Task: estimate the rev-vdW-DF2 result for Ru(acac)2 adsorbed on Ru(0001) precovered with 15.7 Si per nm² (1.59 nm² cell, acac: acetylacetonate) (remark: the search may have missed a lower arrangement of the layer).
Answer: net Bader charge on the adsorbate -1.35 e, work function change on adsorption -1.06 eV and highest harmonic wavenumber of the adsorbate 3104 cm-1

Task: estimate the rev-vdW-DF2 result for single-atom Al adsorbate on the Mo(321) facet.
Answer: net Bader charge on the adsorbate 0.44 e, work function change on adsorption (one adsorbate per 1.11 nm²) 0.02 eV and highest harmonic wavenumber of the adsorbate 265 cm-1